Calculated properties

hexagonal lanthanum(III) oxide [P-3m1], Hf dopant on a La site next to a Hf dopant on a La site, ground-state configuration in each charge state by HSE06 hybrid DFT (remark: depends on the cell's size; not checked against measurements) -> ΔE$_{form}$ at ε$_{vol}$ = +1.5% (hydrostatic), q = -2, E$_F$ at VBM -52 meV, strain-induced shift in formation energy under -2% in-plane biaxial strain on (001), q = -2, E$_F$ = E$_{VBM}$ -85 meV, strain-induced shift in formation energy under +2% in-plane biaxial strain on (001), q = -2, E$_F$ = E$_{VBM}$ -297 meV, formation energy at -1% strain under [100] uniaxial stress relative to the unstrained crystal, charge state -2, energetically most favourable orientation, Fermi level at the valence band maximum -94 meV
gallium antimonide-I, Zn dopant on a Ga site next to a vacancy on the Sb sublattice, ground-state configuration in each charge state by HSE06 hybrid DFT (remark: not checked against measurements) -> ΔE$_{form}$ at ε$_{vol}$ = +1.5% (hydrostatic), q = +2, E$_F$ at VBM -140 meV, formation energy shift for q = +2 at E$_F$ = E$_V$ under +2% in-plane biaxial strain on (001), energetically preferred orientation 33 meV, formation energy at +1% strain under [110] uniaxial stress relative to the unstrained crystal, charge state +2, energetically most favourable orientation, Fermi level at the valence band maximum 2 meV
wurtzite zinc(II) oxide [P6$_3$mc], Sn dopant on a Zn site next to a vacancy on the Zn sublattice, ground-state configuration in each charge state by HSE06 hybrid DFT (remark: not checked against measurements) -> ΔE$_{form}$ at ε$_{vol}$ = +1.5% (hydrostatic), q = +1, E$_F$ at VBM -158 meV, strain-induced shift in formation energy under -2% in-plane biaxial strain on (001), q = +1, E$_F$ = E$_{VBM}$ 379 meV, strain-induced shift in formation energy under +2% in-plane biaxial strain on (001), q = +1, E$_F$ = E$_{VBM}$ -451 meV, formation energy at -1% strain under [100] uniaxial stress relative to the unstrained crystal, charge state +1, energetically most favourable orientation, Fermi level at the valence band maximum 70 meV, formation energy at +1% strain under [100] uniaxial stress relative to the unstrained crystal, charge state +1, energetically most favourable orientation, Fermi level at the valence band maximum -48 meV